Computed values

At the GGA-PBEsol level, rhombohedral ordered ScGa0.5Al0.5S3 (R3) shows a D_calc of 3.283 g/cm³, an average nearest-neighbor distance of 2.405 Å, a unit-cell parameter a of 6.291 Å, a c-axis lattice parameter of 16.78 Å and a mean bond length between the S site and its 4 nearest neighbours of 2.509 Å.